Simulation summary

When the niobium vanadium silicide NbVSi₂ (No. 65) is calculated with PET-OMat-S (machine-learned potential), the formation energy is -0.3 eV per atom.

When GeSi₉C₄ (No. 8) (ε_biax = +1% in the (100) plane) is calculated with optB88-vdW, the calculated band gap is 0.0 eV.

When the strontium hafnium ruthenium oxide Sr₂HfRuO₆ (No. 87) (+0.8% uniaxial strain parallel to [100]) is calculated with PBEsol, the density of states within about 0.2 eV of the Fermi level is 0.269 states/eV per atom, the spin polarisation near the Fermi level is -92.09 %, the largest spin moment on one atom is 1.382 μB, the energy relative to the unstrained cell is 0.444 meV/atom and the uniaxial stress, positive in tension is 1.618 GPa.

When the lithium indium oxide LiInO₂ (No. 141) (-2% uniaxial strain parallel to [001]) is calculated with PBEsol, the volume is 11 Å³ per atom.

We ran PET-OMAD-S (machine-learned potential) on rock-salt AgCl (ε_biax = -1.5% in the (110) plane) and found that its energy relative to the unstrained cell is 1.113 meV/atom and its mean in-plane stress, positive in tension is -0.593 GPa.

We ran GFN1-xTB (tight binding) on SiGe (No. 53) ((001) in-plane biaxial strain of -3%, no out-of-plane cell relaxation) and found that its lowest optical phonon at the zone centre (negative if imaginary) is 51.89 cm⁻¹.

We ran r²SCAN+D3(BJ) on the lead tin oxide PbSnO₂ (No. 119) and found that its calculated band gap is 0.7 eV.

When a free-standing 2D crystal of SnSSe is calculated with PBEsol (remark: doubtful), the electron affinity is 5.4 eV.